Calculated properties

formula, space group, case, functional, remark, result, expt.
Mn3YCa2O8, P4/mmm, -, PBE+U, -, total magnetic moment per atom 0.86 μ_B/atom, -
ordered InTe0.5Se0.5, P4/mmm, -, rev-vdW-DF2, "doubtful: the k-mesh, or the interpolation on it, may be too coarse", density of electronic states g(E) within roughly 0.2 eV on either side of the Fermi level 0.506 states/eV per atom; Fermi-surface average of v_F 6.760 10⁵ m/s, -
AlGa6InN8, Cm, uniaxial strain ε = +1.5% along [100], PBEsol, -, lattice parameter along the a axis 22.02 angstrom; b-axis lattice constant 3.202 angstrom; lattice parameter c 5.565 angstrom; mass per unit volume 5.901 g/cm3; mean nearest-neighbour distance 1.948 angstrom; min. Ga–1NN distance 1.909 angstrom, -
Pt3Pd3GeSi2, P-62m, -, r2SCAN, -, lattice parameter along the a axis 6.447 angstrom; lattice parameter c 3.709 angstrom; mass per unit volume 12.85 g/cm3; mean nearest-neighbour distance 2.448 angstrom; min. Pd–1NN distance 2.558 angstrom; longest Pd bond length in the first coordination shell 2.931 angstrom, -
Ga2InScO6, Cm, "(001) biaxial strain, ε = +1%", PBE, -, longest O bond length in the first coordination shell 2.252 angstrom; relative change in the (001) interplanar spacing -0.787 %, -
ZrNbPb2O6, P4/mmm, -, AM05, -, D(E_F) 0.392 states/eV per atom, -
ordered Si0.5Sn0.5, Pm-3m, P = 2 GPa, r2SCAN, -, mass per unit volume 5.971 g/cm3; mean nearest-neighbour distance 2.982 angstrom; shortest Sn–X distance (X any atom) 2.982 angstrom, -
Sn3HfSe8, P-4m2, P = 4 GPa, PBE, "doubtful: the average over energy may be far from the value at the Fermi level itself, and can even change the other way", density of electronic states g(E) within roughly 0.4 eV on either side of the Fermi level 0.232 states/eV per atom, -
MnFe2Co, P3m1, -, PET-OMat-S (machine-learned potential), -, heat of formation 0.04 eV/atom, -
TiSiO4, Cmmm, uniaxial strain ε = +1% along [001], PBE, doubtful, direction-averaged optical dielectric constant 5.755, -
NiPd2IrGe2, P-4m2, -, PET-MAD-S 1.6 (machine-learned potential), -, atomic volume 14.5 Å³/atom, -
cubic perovskite NbNaO3, -, -, PBE, -, bulk elastic modulus 182 GPa, NbNaO3 (Pbcm): bulk modulus = 157.5 GPa (298 K)